DFT results

* Ba7H12Cl2 (space group #174): DFT-r2SCAN ab-plane effective electron mass 6.5 m0, c-axis electron effective mass 0.70 m0
* Mg2ZrIr3 (space group Cmmm): DFT-r2SCAN plasma frequency ωp 5.47 eV, √⟨v_F²⟩ 8.45 ×10⁵ m/s, electrical resistivity times electron MFP 14.4 ×10⁻¹⁶ Ω m², minimum plasma frequency 5.39 eV, Drude plasma energy (maximum over directions) 5.57 eV, resistivity–mean free path product along the best axis 14.1 ×10⁻¹⁶ Ω m²